- C in place of Si close to the boundary between the SiO₂ film and the 4H-SiC(1-100) substrate, 2.7 Å deep in the a-SiO₂ layer measured from interface 1, bonded to 4 O: hybrid DFT (HSE06) (remark: one site in one model; shallow levels aren't counted) energetically favored charge state across the whole 4H-SiC bandgap 0.00 e